Calculated properties

Formula	Symmetry	System	Method	Remark	Result
monoclinic HfO2	P21/c	Se on O's site, on the O site with 3 Hf neighbours at a mean 2.08 Å, net spin 1 μB at charge +1 and 0 μB at charge 0	r2SCAN + one-dimensional multiphonon theory with HSE06 coupling	it has rearranged away from the named sites; one charge is never the lowest (negative U); the host also self-traps holes; such values missed their lab check badly, and real capture can be far faster	direct multiphonon capture cross-section at 300 K (hole capture at charge 0) 6.1e-17 cm²
gas-phase reaction Cu(dmap) + H2O → Cu(OH) + Hdmap	-	dmap: 1-dimethylamino-2-propoxo	PBE0-D3(BJ)	not checked against measurements; the saddle lies below the separated products; the reactants first form a complex; the barrier from the reactants' complex may be much higher	activation enthalpy at 298 K (one step, from separated reactants) -73.9 kJ/mol; activation entropy at 298 K and 1 bar (one step, from separated reactants) -165 J/(mol K)
gas-phase ion-pair formation e⁻ + Rh(thd)(CO) → Rh(thd)⁻ + CO⁺ + e⁻	-	thd: 2,2,6,6-tetramethyl-3,5-heptanedionato	B2GP-PLYP-D3(BJ)//ωB97X-D3(BJ)	not checked against measurements; a ground state's spin is unsure	thermochemical threshold energy at 0 K 15.99 eV
Ir	Fm3̄m	stretched along [110], otherwise unconstrained	DFT-r2SCAN	past the first instability in r2SCAN	stiffness of the softest long-wavelength acoustic wave (at 8.8% tensile strain) 31.6 GPa
amorphous InGaZnO4 of low density (4.75 g/cm³)	-	O atom (bonded to 3 In and 1 Ga; 3.37 Å from the defect) at an O vacancy holding one H (charge -1; as H on metal; the missing O was bonded to 2 In and 1 Zn; nearest metals In at 1.4 Å, In at 2.4 Å, Zn at 2.6 Å, Ga at 3.1 Å and In at 3.7 Å)	DFT-r2SCAN	not checked against measurements; a learned potential made the glass; metals trap two of the electrons, and in HSE06 such forms are almost never as stable as charge +1; without the cell's charged background, about 0.2 eV higher per unit of positive charge; with the core hole its sign may differ	initial-state O 1s binding-energy shift (relative to its element's mean in the defect-free film) -0.41 eV; initial-state O 1s binding-energy shift (relative to the same atom without the defect) -0.08 eV
antiphase boundary on (1 1 0) with displacement vector 1/2[1 -1 0] in L12 Al3Li	-	-	RPBE	not checked against measurements	antiphase boundary energy 0.123 J/m²
a 4-layer stack of WS2 in AbA BcB CaC BcB stacking	-	sites lettered from the bottom, anions in capitals	r2SCAN+rVV10	-	lattice constant (fixed at the lone layer's) 3.173 Å; electrostatic potential step (vacuum above minus below) -54.7 mV; out-of-plane 2D polarization (positive upward) -0.484 pC/m
the reaction BO* → B* + O* on Ru(0001)	-	-	harmonic transition-state theory on optB88-vdW//rev-vdW-DF2	the same calculation in rev-vdW-DF2 missed its lab check on barriers	log10 of the forward rate constant in s⁻¹ (200 °C) -8.3; log10 of the forward rate constant in s⁻¹ (300 °C) -4.7; log10 of the forward rate constant in s⁻¹ (400 °C) -2.2; log10 of the backward rate constant in s⁻¹ (300 °C, per site at unit coverages) 0.0
dissociative ionization of gaseous MoO₃ into MoO₂ + O⁺ + 2 e⁻ by electron impact	-	-	PBE0-D3(BJ)//ωB97X-D3(BJ)	not checked against measurements	thermochemical threshold energy at 0 K 19.54 eV
interstitial O at the coincidence interface of C54 TiSi2(001) with two sheets of graphene	-	one solute atom per 0.59 nm², matched at 1:4 surface cells, rotated by 0.1°, graphene strained by -2.8% and -3.4%, with a the shortest axis and c the longest	r2SCAN+rVV10	not checked against measurements; an idealized interface, with no sites tried inside the graphene	segregation energy from an interstitial site in bulk TiSi2 (negative if bound) (most stable site) -2.79 eV
AlMe2Cl adsorbed on fluorinated monoclinic ZrO2(001), with 7.5 bridging F per nm²	-	coverage 0.93 per nm², intact	r2SCAN+rVV10	not checked against measurements	adsorption energy (against half a free [AlMe2Cl]2 molecule) -1.32 eV
the gas-phase dissociative ionization e⁻ + CHBr2 → CBr2 + H⁺ + 2 e⁻	-	-	B2GP-PLYP-D3(BJ)//ωB97X-D3(BJ)	not checked against measurements	thermochemical threshold energy at 0 K 17.32 eV
one gallium atom on free-standing monolayer 1H-MoS₂ with one molybdenum vacancy	-	-	RPBE on r2SCAN+rVV10 geometries	the same calculation in r2SCAN+rVV10 missed its lab check	binding energy (at its deepest site, against the free atom, positive if bound) 4.32 eV; energy relative to an adatom on the pristine sheet (at its deepest site) -3.56 eV
In substitutional at the Mo site of freestanding single-layer 2H-MoSe₂	-	-	dielectric-dependent range-separated hybrid r2SCAN	such values missed their lab check	transition level above valence band (+1/0) 0.29 eV; transition level below conduction band (+1/0) 2.15 eV; transition level relative to the vacuum level (+1/0) -5.70 eV; transition level above valence band (0/-1) 1.47 eV; transition level below conduction band (0/-1) 0.97 eV; transition level relative to the vacuum level (0/-1) -4.52 eV
amorphous oxide with a metal composition of In:Ga:Zn = 3:1:2	-	O atom (bonded to 3 In at 2.07 to 2.14 Å), defect-free quenched configuration #1	LAK on r2SCAN geometries	such values missed their lab check; a learned potential made the glass	quadrupole coupling C_Q of ¹⁷O 4.61 MHz
(001)-oriented LaNiO₃/P4mm-BaTiO₃/LaNiO₃ heterostructure with NiO₂-terminated electrodes under short-circuit boundary conditions	-	17 cation planes with BaO outermost, LaNiO₃ (Pm-3m perovskite) strained to the film's in-plane cell, sharp-interface monodomain model	r2SCAN+rVV10	not checked against measurements	out-of-plane strain in the film's middle (relative to the bulk at the same in-plane lattice) -0.9 %; mean out-of-plane polar cation-anion offset in the bulk 0.14 Å
one B atom filling a monovacancy 4.1 Å beneath the Cu(111) surface	-	-	RPBE on rescaled rev-vdW-DF2 geometries	the same calculation in rev-vdW-DF2 missed its lab check on pure metals	substitution energy (B taken from gaseous BH3 minus 3/2 H2, Cu returned to solid Cu) 1.06 eV
2×1-reconstructed clean Si(001)	-	reaction Si2H6(g) → Si2H5* + H* (dissociative adsorption) at the two atoms of one dimer (bare Ge and bare Ge), A = 2.36 nm² per surface cell	transition-state theory on RPBE//r2SCAN+rVV10	r2SCAN+rVV10 missed its lab check on barriers	log10 of the rate of crossing the barrier in s⁻¹ (from the gas at 1 Torr, per free site, 400 °C) -3.5; log10 of the rate of crossing the barrier in s⁻¹ (from the gas at 1 Torr, per free site, 600 °C) -2.3; log10 of the rate of crossing the barrier in s⁻¹ (from the gas at 1 Torr, per free site, 800 °C) -1.5; log10 of the rate of crossing the barrier in s⁻¹ (from the gas at 1 Torr, per free site, 1000 °C) -0.9
AlH₂Br_ad → AlHBr_ad + H_ad on Al-terminated γ-TiAl (110)	-	-	r2SCAN+rVV10//rev-vdW-DF2	the same calculation in rev-vdW-DF2 missed its lab check; a bond is so stretched that an adsorbate may be little more than its pieces; the slab's lower magnetic state isn't used	activation barrier from the adsorbed reactant 0.14 eV
Nb-doped 2H-MoS₂ (P63/mmc) with 2% of Mo sites substituted (3.7×10²⁰ cm⁻³)	-	layered crystal in bulk form, neutral dopant superlattice, r2SCAN+rVV10 cell parameters of the undoped host, SOC excluded	LAK on r2SCAN+rVV10 geometries	the same calculation in HSE06 missed its lab check	optical effective mass (undoped host with as many holes in rigid bands) 0.780 m_e; unscreened plasma energy (undoped host with as many holes in rigid bands) 0.808 eV
SiO₂(101) (α-cristobalite, single SiOH: 4.9 nm⁻²)	-	adsorbed product of the step Hf-O-H* + Hf(NMe2)4 → Hf-O-Hf(NMe2)3* + HNMe2 (earlier: HfCl4 binds at O-H and loses Cl as HCl, then H2O replaces the grafted group's Cl with OH, releasing HCl (three times)), coverage = 0.61/nm2	r2SCAN on r2SCAN+rVV10 geometries	the product may have lower forms	shift of the vacuum level by the adsorbate (relative to the adsorbate-free surface) -0.58 eV
α-Al₂O₃	R3̄c	As_Al defect, ground-state configuration in each charge state	DFT-r2SCAN	not checked against measurements	relaxation volume (charge +2, Fermi level at the valence band top) 3.0 Å³; relaxation volume (charge +2, Fermi level at the conduction band bottom) 18.9 Å³; slope of the formation energy with tensile biaxial strain in the (001) plane (charge +2, Fermi level at the valence band top) 93 meV/%; slope of the formation energy with tensile strain under uniaxial stress along [100] (charge +2, Fermi level at the valence band top) 33 meV/%
gas-phase reaction WF6 + Si(NH2)4 → W(NHSi(NH2)3)F5 + HF	-	second reactant: a molecular model of an amino group; surface modeled: silicon nitride	transition-state theory with Eckart tunneling on ωB97M-V//ωB97X-D3(BJ)	not checked against measurements; another of the model's groups binds in the highest saddle, which may lie too low	log10 of the rate constant in cm³ molecule⁻¹ s⁻¹ (100 °C, high-pressure limit) -24.5; log10 of the rate constant in cm³ molecule⁻¹ s⁻¹ (200 °C, high-pressure limit) -22.7; log10 of the rate constant in cm³ molecule⁻¹ s⁻¹ (300 °C, high-pressure limit) -21.4; log10 of the rate constant in cm³ molecule⁻¹ s⁻¹ (400 °C, high-pressure limit) -20.5
gaseous InCl2	-	-	ωB97X-D3(BJ)	-	dipole moment 2.73 D
the gas-phase reaction Si(CH3)3(N(CH3)2) + Si(CH3)(OSiH3)3 → Si(CH3)4 + Si(OSiH3)3(N(CH3)2)	-	second reactant: a molecular model of a methyl; surface modeled: a low-k organosilicate	ωB97X-D3(BJ)	-	Si-C distance (new bond in the first product) 1.88 Å; Si-C Mayer bond order (new bond in the first product) 1.12; Hirshfeld charge on the Si in the first product 0.39 e; Si-N distance (new bond in the second product) 1.69 Å; Si-N Mayer bond order (new bond in the second product) 1.21; Hirshfeld charge on the Si at the reaction site in the second product 0.57 e
SiF adsorbed on Ni-terminated δ-Ni₂Si(100) (axes b < a < c)	-	-	optB88-vdW//rev-vdW-DF2	the same calculation in rev-vdW-DF2 missed its lab check	formation energy (against HF(g), SiH4(g) and H2(g)) -1.92 eV
bare TiN(100) surface	-	MoO2Cl2 adsorbed on a full inhibitor layer of pyridine (bound by pyridine → C5H4N* + ½ H2; 4.5 per nm²), A = 1.78 nm², P = 10 Pa	transition-state theory on r2SCAN+rVV10	not checked against measurements; the adsorbed precursor is ionized, so this holds only at about one per cell; with estimated vibrations	log10 of the equilibrium fractional coverage by the intact molecule, ignoring reactions (400 °C) -4.3
AlN (101̄0) face with all top aluminum sites singly occupied by OH and all top nitrogen sites singly occupied by hydrogen	-	Cl atom (in Cl3Si; bonded to Si; one of 3 alike) of reacted SiCl4 (split into Cl3Si (on O) and Cl (with no bond to the surface)), coverage = 1.08/nm2	PBEsol ΔSCF on r2SCAN+rVV10 geometries	its lab check passed, but had no case like this; the surface is metastable, as it has a lower form; other products may be lower	core-level Cl 2p3/2 binding energy (from the vacuum level of the adsorbate-free surface, calibrated to one measured line) 204.47 eV
Si at the coincidence-site interface formed by Ru(0001) and low (α) quartz SiO₂(0001) with O termination	-	1 solute per 0.82 nm², 13:4 surface unit cell match, twist angle 13.9°, SiO₂ strain -0.9% and -0.9%	DFT-r2SCAN	this method missed its lab check; an idealized interface, with no sites tried inside the SiO2; a lower, rearranged form isn't counted; the fracture surfaces are metastable; the bare oxygen-rich face may have a lower form	Rice-Wang change in the work of separation per solute atom (negative if embrittling) (solute on the Ru fracture surface) 0.85 eV; change in the work of separation per area (solute on the Ru fracture surface) 0.17 J/m²
amorphous oxide with a metal composition of In:Ga:Zn = 2:1:3	-	O atom (bonded to 2 In and 1 Ga; 2.87 Å from the defect) at an O vacancy holding one H (charge -1; as H on metal; the missing O was bonded to 1 In, 1 Ga and 2 Zn; nearest metals In at 1.9 Å, Ga at 1.9 Å, Zn at 2.4 Å, Zn at 2.4 Å and Zn at 3.4 Å)	HSE06 on r2SCAN geometries	such values missed their lab check; a learned potential made the glass; it may ionize in a larger cell; metals trap two of the electrons, and in HSE06 such forms are almost never as stable as charge +1	quadrupole coupling C_Q of ¹⁷O 4.58 MHz
lutetium monovacancy on the mixed lutetium–silicon termination of CrB-type LuSi(001)	-	bulk-truncated surface	DFT-r2SCAN	this method missed its lab check on pure metals' adatoms; a lower path may exist; this ideal face wouldn't be stable in equilibrium	migration barrier (across [100]) 2.96 eV; activation energy of diffusion, formation plus migration (across [100], stoichiometric crystal at 300 °C) 4.00 eV
oxygen vacancy in amorphous In–Ga–O (In:Ga = 1:1)	-	site-averaged	DD-PBE0 + transition-state theory with r2SCAN prefactors	a learned potential made the glass; not checked against measurements; in r2SCAN it would probably ionise first at most sites; a larger cell would probably lower r2SCAN's barrier at most sites	log10 of the lowest-barrier hop's rate per second (charge 0, the vacancy moves, at 100 °C) -10.7; log10 of the lowest-barrier hop's rate per second (charge 0, the vacancy moves, at 250 °C) -3.6; log10 of the lowest-barrier hop's rate per second (charge 0, the vacancy moves, at 400 °C) 0.4